Computed values

When FeRhCu2 [P4/mmm] is calculated with DFT (PBEsol), the density of states within about 0.2 eV of the Fermi energy is 0.795 states/eV per atom, the mean Fermi velocity ⟨vF⟩ is 3.030 10⁵ m/s, the near-EF spin polarization is -42.40 %, the G_VRH is 67.70 GPa, the Hill Young's modulus EH is 181.7 GPa and the elastic constant C11 is 240.1 GPa.
We ran OFR2 on Cs2PdNiH6 [P-3m1] and found that its formation energy from the elements is -0.24 eV atom⁻¹.